Calculated properties

Compound & Space group & Case & Method & Remark & Result \\
\hline
InGaZnO4 (amorphous) & - & 12 O atoms (those within 4 Å of the defect) at an O vacancy (charge +2; the missing O was bonded to 3 In and 1 Ga; nearest metals In at 2.1 Å, Ga at 2.3 Å, In at 2.5 Å, In at 3.0 Å and Ga at 3.3 Å) & r²SCAN & not checked against measurements; a learned potential made the glass; includes a lasting rearrangement of the glass; without the cell's charged background, about 0.2 eV higher per unit of positive charge & mean O 1s ΔBE (initial state, same atoms, defective minus defect-free) 0.31 eV \\
CH4 on a clean silicon (100) surface, p(2×2) reconstruction with asymmetric (buckled) dimers & - & associative (non-dissociative) adsorption at 0.85 nm⁻² & RPA@PBEsol//r²SCAN+rVV10 & the same calculation in CCSD(T)-corrected RPA+rSE missed its lab check & binding energy to the surface (negative if bound) -0.11 eV \\
cubic diamond (C) & - & oxygen–arsenic complex (O_C–As_C), most stable configuration of each charge state & DD-r²SCAN & the pair may not be bound & V_rel (q = +2, EF = VBM) 13.2 Å³; charge-state +2 relaxation volume, Fermi level pinned to the conduction band edge 15.0 Å³; min. slope of formation energy vs. (001) biaxial tensile strain across orientational variants of the defect, q = +2, EF = VBM -741 meV/%; maximum dE_f/dε over defect orientations for biaxial tensile strain in the (001) plane, q = +2, EF at the VBM -594 meV/%; strain derivative of the defect formation energy for uniaxial stress along [110] (tensile strain positive), charge state +2, EF at the VBM, minimum over defect orientations -471 meV/%; maximum strain derivative of the defect formation energy over orientations, uniaxial tension along [110], charge state +2, Fermi level at the VBM -263 meV/% \\
SiO2(101) (α-cristobalite, single SiOH: 4.9 nm⁻²) & - & Cl atom (in Cl2OV; bonded to V; one of 2 alike) of the adsorbed product of the step O-H* + VOCl3 → O-VOCl2* + HCl, surface coverage 0.61 nm⁻² & PBEsol ΔSCF on r²SCAN+rVV10 geometries & not checked against measurements; the product may have lower forms & Cl 2p3/2 XPS chemical shift referenced to the Cl atom bonded to V in the free VOCl3 molecule -0.72 eV \\
free-standing (011) slab of polar orthorhombic (Pca21) ZrO2 with 8 cation layers & - & 1 × (2 Cl in place of one O) on each side of the 38 Å² cell, polar c-axis, sides named by the as-cut polarization direction & r²SCAN+rVV10 & not checked against measurements; the film left that phase as it relaxed, and what it became depends on the search & mean nearest-neighbor cation–anion distance in cation layer 1 from the polarization's positive face 2.165 angstrom; mean nearest-neighbor cation–anion distance in cation layer 2 from the polarization's positive face 2.179 angstrom; mean nearest-neighbor cation–anion distance in cation layer 3 from the polarization's positive face 2.151 angstrom; mean nearest-neighbor cation–anion distance in cation layer 4 from the polarization's positive face 2.150 angstrom; mean nearest-neighbor cation–anion distance in cation layer 5 from the polarization's positive face 2.150 angstrom; mean nearest-neighbor cation–anion distance in cation layer 6 from the polarization's positive face 2.151 angstrom \\
non-crystalline In-Zn oxide of metal composition In:Zn = 5:1 & - & In atom (neighbours O at 2.05, 2.12, 2.22 and 2.34 Å; nearest metal In at 3.24 Å; 3.77 Å from the defect) with the most spin in its sphere at an O vacancy holding one H (charge 0; as H on metal; the missing O was bonded to 3 In and 1 Zn; nearest metals Zn at 2.1 Å, In at 2.1 Å, In at 2.2 Å, In at 2.4 Å and In at 3.4 Å) & LAK on r²SCAN geometries & not checked against measurements; a learned potential made the glass; it may ionize in a larger cell; the isotropic part lacks core polarization; this form is never the stable one in HSE06 & Fermi contact term for ¹¹⁵In 4354 MHz; ¹¹⁵In hyperfine coupling tensor principal component (smallest in magnitude) 4255 MHz; intermediate-magnitude principal value of the ¹¹⁵In hyperfine tensor 4261 MHz; largest-magnitude principal value of the ¹¹⁵In hyperfine tensor 4546 MHz \\
4H-SiC & - & zirconium-for-silicon substitution, 4H polytype, quasi-cubic Si site, charge q = 0, defect density 1 × 10²⁰ cm⁻³, orientation-averaged & HSE06 (partly with r²SCAN force constants) + T-matrix and Boltzmann transport & the same calculation in r2SCAN missed its lab check; from a small supercell, whose images affect the defect strongly & lattice thermal conductivity at 300 K with a boundary scattering length of 20 nm 26.2 W/mK; lattice thermal conductivity at 300 K with a boundary scattering length of 100 nm 55.2 W/mK; lattice thermal conductivity at 300 K with a boundary scattering length of 1000 nm 88.3 W/mK \\
reaction tmm* → CH2C(CH)CH2* + H* on Ru(10-11) & - & tmm: trimethylenemethane & RPBE//rev-vdW-DF2 & not checked against measurements & ΔE_rxn (species adsorbed separately) -0.05 eV \\
CH3CH2CH2 bound to the Si-terminated (210) face of TiSi (unit cell with b < c < a) & - & - & rev-vdW-DF2 & - & smallest bond length between C of the adsorbate and Si of the surface 2.08 angstrom; smallest bond length between C of the adsorbate and Ti of the surface 2.49 angstrom; smallest bond length between H of the adsorbate and Ti of the surface 2.01 angstrom; r_max(C–C), adsorbate-internal bonds 1.54 angstrom \\
the reaction RhCp(CO)2* → Rh(cyclo[CCHCHCHCH])(CO)2* + H* on Rh(111) precovered with 1.9 (Cp) per nm² & - & 1.57 nm² cell & harmonic transition-state theory on rev-vdW-DF2 & this method missed its lab check on clean surfaces' barriers; may be too fast, as any rise to the separated fragments isn't counted & log₁₀ of the forward rate constant kf (s⁻¹) at 200 °C 6.5; log₁₀ of the forward rate constant kf (s⁻¹) at 300 °C 7.6; log₁₀ of the forward rate constant kf (s⁻¹) at 400 °C 8.3; log10 of the reactive uptake coefficient at 300 °C, excluding site blocking by the layer 0.0 \\
cleavage of hydrogen from surface-bound Ti(C2H5)I3, with Ti(C2H4)I3 and H both staying adsorbed, on Al3Ti(110) terminated by aluminum & - & - & r²SCAN+rVV10//rev-vdW-DF2 & the same calculation in rev-vdW-DF2 missed its lab check; may include the slab's own magnetism; further bonds break past the saddle & activation barrier relative to the adsorbed reactant 0.88 eV \\
amorphous Al2O3 with 7.2 OH per 100 Å² of surface & - & Mo(CO)6 adsorbed on a full inhibitor layer of hexafluoroacetylacetone (enol) (bound by Hhfac + OH* → C5HO2F6* + H2O; 2.7 per nm²), less one molecule per cell,, 1.11 nm² supercell & optB88-vdW//r²SCAN+rVV10 & not checked against measurements; one patch of a glass that a learned potential made; the slab has a lower form & adsorption energy for molecular (undissociated) adsorption, negative if favorable -0.71 eV \\
bare C54-phase TiSi2(001) & - & surface Ti atom (bonded to 7 Si, and to Ga and C of the adsorbate; level with the adsorbate-free surface's top heavy atom) beside reacted GaMe3 (split into C2H6Ga (on Si and Ti) and CH3 (on Si and Ti)), surface coverage 0.64 nm⁻² & r²SCAN+rVV10 & the thin slab distorts; the surface is metastable, as it has a lower form; other products may be lower & min. Ti-Si bond distance 2.54 angstrom; d_max(Ti–Si) 2.90 angstrom; length of the Ti-Ga bond to the adsorbed species 2.74 angstrom; length of the Ti-C bond to the adsorbed species 2.74 angstrom \\
Ni3Si & Pm-3m, no. 221 & nickel-on-silicon antisite defect & PBEsol + dilute-defect thermodynamics & not checked against measurements; it's magnetic in only some functionals & effective E_f of the defect in stoichiometric material at low T 1.21 eV \\
La-doped layered hexagonal GaN (16.7% of cation sites, layers held flat) & - & in-plane lattice fixed to that of wurtzite (0001) at +1% biaxial strain, one Ga40La8N48 special quasirandom structure & r²SCAN+rVV10 & not checked against measurements & lattice parameter a 3.346 angstrom; c-axis lattice constant 5.330 angstrom \\
zinc-blende AlAs & F-43m, no. 216 & silicon–oxygen complex (Si_Al–O_As), charge +1, C3v symmetry, local vibrational mode: the highest of 5, 2-fold degenerate & r²SCAN & - & kinetic energy distribution (KED) fraction for the O atom in the defect 0.75; fraction of the mode's kinetic energy on an Al atom 1.92 Å from the defect's O (largest fraction among 3 such atoms) 0.07; mode kinetic energy fraction on Al at 1.92 Å from the defect O atom (2nd highest value among 3 such neighbors) 0.07; proportion of the vibrational mode's kinetic energy carried by an Al neighbour 1.92 Å away from the O of the defect (3rd greatest share of 3 such neighbours) 0.07 \\
bare Mo(110) & - & reaction [C4H4N]* + Mo(CO)6 → [C4H4N]Mo(CO)5* + CO at a full inhibitor layer of pyrrole (bound by pyrrole → C4H4N* + ½ H2; 4.6 per nm²), 1.54 nm² cell, gas at 10 Pa & transition-state theory on rev-vdW-DF2//r²SCAN+rVV10 & not checked against measurements; with estimated vibrations & Arrhenius activation energy at 250 °C, relative to the adsorbed state 0.90 eV; common logarithm of the forward reaction rate coefficient (per second, from the adsorbed state) at 250 °C 0.3; log10 kr (reverse reaction, kr in s⁻¹) at 250 °C 7.6; base-10 logarithm of the reactive sticking coefficient, 250 °C -12.6 \\
non-crystalline In-Zn oxide of metal composition In:Zn = 2:1 & - & O atom (bonded to 2 In and 1 Zn; 3.29 Å from the defect) at an O vacancy holding one H (charge +1; as H on metal; the missing O was bonded to 3 In; nearest metals In at 1.8 Å, In at 2.1 Å, In at 3.5 Å, In at 3.6 Å and In at 3.6 Å) & r²SCAN & not checked against measurements; a learned potential made the glass; includes a lasting rearrangement of the glass; without the cell's charged background, about 0.2 eV higher per unit of positive charge; with the core hole its sign may differ & O 1s binding energy shift in the initial-state approximation, relative to the O mean in the pristine film -0.56 eV; initial-state O 1s core-level binding energy shift relative to the same atom in the defect-free structure -0.11 eV \\
ordered Hf0.5Zr0.5O2 & Pc, no. 7 & oxygen vacancy, at an O site coordinated by 2 Hf and 2 Zr (mean distance 2.19 Å), magnetic moment 0 μB in charge state 0 and 1 μB in charge state -1, metastable configuration in charge state 0 & DD-r²SCAN & from an extrapolated curve; such barriers missed their lab check, and real ones can be far lower & classical electron trapping barrier from configuration-coordinate potential energy curves, defect charge 0 before capture 0.00 eV \\
gas-phase abstraction Rh(acac)(cod) + OH → Rh(cyclo[CH2CH2CHCHCH2CHCHCH])(acac) + H2O & - & acac: acetylacetonate, cod: 1,5-cyclooctadiene & ωB97X-D3(BJ) & - & ΔS‡ (298 K, 1 bar, doublet path, vs. separated reactants) -147.9 J/(mol K); ΔZPE‡ (doublet, relative to separated reactants) -2.0 kJ/mol \\
LaNiPO & P4/nmm & r2SCAN structure & r²SCAN+SOC + Boltzmann transport with a constant mean free path & the same calculation in r2SCAN missed its lab check; so anisotropic that a polycrystal's value can lie far from the mean; numerically unsure, as it hardly conducts in one direction & 295 K Hall concentration (unsigned, from the mean Hall coefficient) 15.7 ×10²² cm⁻³ \\
amorphous HfO2 and amorphous SiO2 between TiN(001) electrodes with 1.7 more O per nm² & - & N atom (bonded to 1 Ti at 1.91 Å and 2 Hf at 1.96 to 2.07 Å; 0.1 Å from the defect's centre; 2.0 Å into the amorphous HfO2 from the electrode's outer plane) at an O vacancy (2.1 Å into the amorphous HfO2 from the electrode's outer plane) in a stack & PBEsol ΔSCF on r²SCAN geometries & atoms' shifts narrowly missed their lab check; one small model of the interface; includes a wider rearrangement of the stack; atoms move off their sites & binding energy of the nitrogen 1s core level from the Fermi energy, calibrated using one experimental line 395.97 eV; N 1s XPS chemical shift from the mean line of the electrode interior in the defect-free stack -1.43 eV; initial-state N 1s CLS vs. the mean electrode-interior line without the defect -1.77 eV; core-hole relaxation part of the N 1s chemical shift with respect to the average line inside the electrode in the pristine structure 0.34 eV \\
Si(CF3)2⁻ + CF3 channel of dissociative attachment to Si(CF3)3 in the gas phase & - & - & r²SCAN-D4//ωB97X-D3(BJ) & not checked against measurements & thermodynamic energy threshold E_thr at 0 K -0.12 eV \\
Si0.5Ge0.5(100)-(2×1), one H on each dimer atom, with 3.3 H nm⁻² subsequently substituted by Br & - & 1.23 nm² surface cell & HSE06//r²SCAN+rVV10 & one random arrangement of the alloy; r2SCAN+rVV10 missed its lab check on level shifts & ΔE_vac vs. the unmodified surface (referenced to the potential deep in the slab) 0.64 eV \\